Simulation summary

crystal & case & method & remark & C_Q (e²qQ/h) of ⁶⁷Zn [MHz] \\
\hline
non-crystalline InGaZnO$_4$ & Zn atom (bonded to 3 O; to 4 O without the defect; 2.10 Å from the defect) at an O vacancy (charge 0; the missing O was bonded to 2 Ga and 1 Zn; nearest metals In at 2.1 Å, Zn at 2.1 Å, Ga at 2.2 Å, Ga at 2.9 Å and In at 3.2 Å) & HSE06 on r2SCAN geometries & such values missed their lab check; a learned potential made the glass & 12.3 \\